[rev-vdW-DF2] the reaction Cu(acac)2* → Cu(acac)* + acac* on Al-terminated θ-CuAl2(001) precovered with 3.8 CH3 per nm², 1.83 nm² cell, acac: acetylacetonate (remark: the barrier may be far too high, as the path may not begin at the reactant's lowest pose; the surface itself rearranges; the layer rearranges into a higher form than its reference, and a lower one may exist; the search may have missed a lower arrangement of the layer; an earlier saddle may be higher): breaking Cu-O bond distance at the TS = 2.28 Å, abs(ν_imag) at the TS, rigid slab = 35 cm^-1, q_Bader(ads) at the TS = -3.62 e, ZPE(TS) − ZPE(reactant state) = -0.04 eV
[rev-vdW-DF2] reaction Cu(hfac)(cod)* + H* → Cu(cod)* + Hhfac* on Cu(111), Hhfac: hexafluoroacetylacetone (enol), cod: 1,5-cyclooctadiene, hfac: hexafluoroacetylacetonate (remark: DFT didn't follow the whole path): breaking Cu-O bond distance at the TS = 2.11 Å, TS O···H distance (bond formation) = 1.36 Å, abs(ν_imag) at the TS, rigid slab = 1157 cm^-1, q_Bader(ads) at the TS = -0.15 e, ZPE(TS) − ZPE(reactant state) = -0.12 eV